Calculated properties

CuPt-type Ga2AsSb, neutral arsenic on the antimony site (As_Sb), 28-atom supercell, elemental reference states by SevenNet-0 (machine-learned potential) => energy of formation -0.45 eV
tetragonal NbWAl6 (No. 123), neutral niobium on the aluminum site (Nb_Al) (next to 8 Al, 2 Nb and 2 W), 32-atom supercell, elemental reference states by LDA (remark: doubtful: it includes the strain energy of another functional's geometry) => energy of formation 1.07 eV
InGa2AlP4 (Amm2), neutral In-on-Al antisite, 32-atom cell, from the pure elements by PBEsol => energy of formation 0.73 eV
SnGeSi2O8 (C2/m), neutral Si vacancy, 36-atom cell, from the pure elements by PBEsol => energy of formation 13.68 eV
rhombohedral Y2Ru3Co (No. 166), neutral ruthenium on the cobalt site (Ru_Co), 24-atom supercell, elemental reference states by PBEsol => energy of formation 0.02 eV
hexagonal SnC (No. 186), neutral tin vacancy (V_Sn) (site 2 of 2), carbon-rich, 32 atoms/cell by LAK (remark: doubtful: it includes the strain energy of another functional's geometry) => energy of formation 7.35 eV
hexagonal WMoTe4 (No. 187), neutral interstitial hydrogen (H_i), 24-atom supercell, elemental reference states by PET-MAD-S 1.6 (machine-learned potential) (remark: doubtful: it includes the strain energy of another functional's geometry) => energy of formation 0.36 eV
hexagonal Pt2Si3 (No. 194), neutral platinum on the silicon site (Pt_Si) (4-fold site), platinum-rich, 30 atoms/cell by PET-MAD-S 1.6 (machine-learned potential) => energy of formation -0.62 eV
monoclinic CdZnSSe (No. 8), neutral zinc interstitial (Zn_i), 36-atom supercell, elemental reference states by PBE+D3 (remark: doubtful: it includes the strain energy of another functional's geometry) => energy of formation 1.98 eV
triclinic AlGa3PAs2Sb (No. 1), neutral phosphorus interstitial (P_i), 32-atom supercell, elemental reference states by PBE+D3 (remark: doubtful: it includes the strain energy of another functional's geometry) => energy of formation 2.64 eV
PbSnSe2 (R-3m), neutral Se-on-Sn antisite, 28-atom cell, from the pure elements by PBE (remark: doubtful: it includes the strain energy of another functional's geometry) => energy of formation 2.04 eV
Hf2Si2PI (P4mm), neutral Hf vacancy (next to 4 I and 4 Si), 24-atom cell, from the pure elements by PET-OMat-S (machine-learned potential) => energy of formation 1.60 eV